LDA gives γ-silicon nitride (space group Fd-3m) (-1.5% (001) biaxial strain) a theoretical E_g (direct) of 3.166 eV. In the lab, unstrained Si3N4 (c (cubic), Fd-3m) shows a band gap of 4.8 eV. LAK predicts that tetragonal rutile tin dioxide (+3% (001) biaxial strain) has a theoretical E_g (direct) of 1.617 eV. Measurements on unstrained SnO2 (P42/mnm) find a band gap of 3.6 eV (0 K). HSE06@PBE predicts that K2TaNbO6 (space group Pm) (-0.75% (001) biaxial strain) has a theoretical E_g (direct) of 4.337 eV. GW (G₀W₀@PBE) predicts that Li2HfMoO6 (space group R3) (+1.6% (0001) biaxial strain) has a theoretical E_g (direct) of 4.995 eV. r²SCAN0 gives Cs4InVP4 (space group I222) (remark: doubtful: the step to a band edge, which was taken from another method's bands, may not hold here) a theoretical E_g (direct) of 2.269 eV. PBE0 predicts that Cs2AgBiF6 (space group Fm-3m) has a theoretical E_g (direct) of 5.786 eV. PBEsol gives Sn5ZnO6 (space group Cm) a theoretical E_g (direct) of 0.983 eV. HSE06 gives CaAgAs (space group P63/mmc) a theoretical E_g (direct) of 0.438 eV.